Computed values

Ba3Yb2Co2N4 (Pccn), temperature: 300 / Boltzmann equation in PET-OMat, on a structure that the potential relaxed and DFT didn't / average phonon thermal conductivity at room temperature from Boltzmann transport with an ML potential: 1.55 W/(m K) / phonon thermal conductivity in the direction of highest conductivity at room temperature from Boltzmann transport calculations with an ML potential: 1.77 W/(m K) / smallest principal value of the MLIP-based BTE lattice thermal conductivity tensor at room temperature: 1.27 W/(m K) / highest-to-lowest directional ratio of lattice thermal conductivity κl at room temperature obtained by solving the BTE with a machine learning potential (MLP): 1.39 / average lattice thermal conductivity without isotope scattering at room temperature from the Boltzmann transport equation with a machine-learned interatomic potential: 1.56 W/(m K) / average phonon broadening relative to mode frequency at room temperature from the BTE with a machine-learning force field: 3.16 %
Cs8O (I4/m) / r2SCAN / minimum ħω_p over polarizations: 1.58 eV / ratio of the second-largest to the largest principal plasma energy: 0.56 / total solar absorptance of a smooth, flat surface: 51 % / light transmittance τv of a layer of thickness 200 nm under daylight illumination: 10 % / LSPR quality factor −ε′/ε″ (λ = 555 nm): 0.24 / reflectance (555 nm): 26 %
alpha-Mg3N2 / perturbation theory (r2SCAN) / ion-clamped dielectric constant passed to AMSET: 4.9
BiGaO2 (R-3m) / r2SCAN / incompressibility: 143 GPa
Cr16O23 (P2) / r2SCAN+U / incompressibility: 214 GPa
Bi2Ge3Te6 (R-3m) / r2SCAN+rVV10 / min. optical phonon freq.: -72 cm-1 / top of the phonon spectrum at Γ with the LO–TO correction applied: 160 cm-1
Ba2Zn2BrF7 (P21/m) / TASK / excess of the minimum direct energy gap over Eg (DFT, TASK functional): 0.04 eV
Ca8Pd (Fm-3m) / r2SCAN / minimum ħω_p over polarizations: 3.44 eV / ratio of the second-largest to the largest principal plasma energy: 1 / total solar absorptance of a smooth, flat surface: 25 % / light transmittance τv of a layer of thickness 10 nm under daylight illumination: 65 % / LSPR quality factor −ε′/ε″ (λ = 633 nm): 2.15 / reflectance (633 nm): 78 %
BaFe3PtSb12 (R-3), temperature: 300, grain: 50 / Boltzmann equation in the hybrid HSE06 / average κL at room temperature (HSE06, BTE): 8.26 W/(m K) / lowest principal lattice thermal conductivity (LTC) at room temperature from an HSE06 phonon BTE calculation: 8.21 W/(m K) / κL anisotropy (max/min) at room temperature from the HSE06 phonon BTE: 1.02 / phonon ⟨Γ/ω⟩ at room temperature (HSE06, BTE): 0.46 % / relative coherence contribution to the lattice thermal conductivity at room temperature (BTE, HSE06): 1.75 % / HSE06 mean lattice thermal conductivity κ_lat at room temperature including boundary scattering in 50 nm grains: 3.2 W/(m K)
IrTeSe (Pnma) / r2SCAN+rVV10 / computed electronic band gap: 0.38 eV
NHF6 (R3m) / r2SCAN+rVV10 / modulus of rigidity: 8 GPa / modulus of elasticity: 21 GPa
Sc3ZrRu4 (Im-3m) / SCAN / total magnetic moment per atom: 0.00 Bohr magnetons per atom